First-principles data

vitreous SiO$_{2}$, one Ar atom, at the minimum-energy site of one simulation cell, centre 3.56 Å from the closest atom of the guest-free glass, closest contact Ar···O = 3.56 Å / PBE0-D3(BJ) on r²SCAN+rVV10 geometries (remark: not checked against measurements; a learned potential made the glass) / insertion energy (from the gas phase, negative when bound): -0.28 eV
Al2 Cu1 (#140), Ru$_{\mathrm{Cu}}$, element-rich limits at μ$_{i}$ = μ$_{i}$(pure element) or where a vacancy formation energy reaches zero, other compounds neglected / PBEsol on r²SCAN geometries (remark: not checked against measurements) / solution energy of Ru under Cu-rich conditions, relative to bulk Ru: -0.74 eV / solution energy of Ru under Al-rich conditions, relative to bulk Ru: -1.27 eV
an extra Zn atom in amorphous SiO2 of ordinary density, built by bond switching, charge +2, Fermi level at mid-gap, mean over cells' lowest sites / DD-PBE0 on r²SCAN geometries (remark: not checked against measurements; the glass is a bond-switching model) / E$_{sol}$ (ref. free Zn atom): 0.15 eV
W (Im-3m), Li on W's site / PBEsol on r²SCAN geometries (remark: not checked against measurements) / Li defect formation energy (reference: elemental bulk Li): 1.42 eV
Al1 Mo3 (#223), fluorine trapped by the aluminum vacancy, F adjacent to 5 Mo, relative to the defect-free crystal and gas-phase F$_{2}$, pure Al as reservoir for the removed Al / RPBE on rescaled r²SCAN geometries (remark: not checked against measurements) / heat of solution without zero-point correction: 2.57 eV / energy of dissolution (r2SCAN ZPVE included): 2.60 eV
amorphous hydrogenated carbon (a-C:H) containing 36 at.% hydrogen (C$_{96}$H$_{54}$ model), one NO molecule, at the minimum-energy site of one simulation cell, centre 1.66 Å from the closest atom of the guest-free glass, closest contact O···H = 1.96 Å / PBE0-D3(BJ) on r²SCAN+rVV10 geometries (remark: not checked against measurements; the glass is a bond-switching model; the search can miss sites where the gas takes an electron or reacts) / insertion energy (from the gas phase, negative when bound): 0.18 eV
ruthenium interstitial in amorphous hydrogenated silicon, 10 at.% hydrogen, charge state 0, averaged over the lowest-energy site in each cell / DD-PBE0 on r²SCAN geometries (remark: not checked against measurements; a learned potential made the glass; the glass settled further in some cells) / E$_{sol}$ (ref. free Ru atom): -7.06 eV
C1 Ta1 (#225), Co$_{\mathrm{Ta}}$ / PBEsol on r²SCAN geometries (remark: not checked against measurements) / E$_{sol}$(Co), μ_Co = E$_{bulk}$(Co), μ_Ta = E$_{bulk}$(Ta): 3.67 eV
IrAl (Pm-3m), interstitial O, most stable site, O next to 2 Al and 2 Ir, O taken from H2O with release of H2 / PBEsol on rescaled r²SCAN geometries (remark: not checked against measurements; the real crystal is probably full of vacancies, unlike this ideal one) / heat of solution without zero-point correction: 3.48 eV / energy of dissolution (r2SCAN ZPVE included): 3.29 eV
amorphous silicon nitride with 20 at.% incorporated H (SiN:H, simulated as Si$_{44}$N$_{62}$H$_{26}$), one CO2 molecule, at the minimum-energy site of one simulation cell, centre 2.11 Å from the closest atom of the guest-free glass, closest contact O···H = 2.07 Å / r²SCAN+rVV10 (remark: not checked against measurements; the glass is a bond-switching model; for the intact gas, which may also react with the glass) / insertion energy (from the gas phase, negative when bound): -0.24 eV / change in zero-point energy on dissolution: 0.03 eV
borophosphosilicate glass (BPSG) with 3 B and 2 P atoms per 14 Si atoms (Si$_{28}$B$_{6}$P$_{4}$O$_{75}$ cell), one Kr atom, at the minimum-energy site of one simulation cell, centre 3.02 Å from the closest atom of the guest-free glass, closest contact Kr···O = 3.15 Å / PBE0-D3(BJ) on r²SCAN+rVV10 geometries (remark: not checked against measurements; the glass is a bond-switching model) / insertion energy (from the gas phase, negative when bound): -0.19 eV
Si$_{46}$N$_{32}$C$_{26}$H$_{28}$ model of a-SiCN:H at 21 at% H, one NH3 molecule, deepest energy well in a single cell, centered 1.57 Å from the closest atom of the undisturbed matrix, with a closest H–H contact of 1.62 Å / r²SCAN on r²SCAN+rVV10 geometries (remark: not checked against measurements; the glass is a bond-switching model; bonds of the glass change; for the intact gas, which may also react with the glass) / insertion energy (from the gas phase, negative when bound): -0.42 eV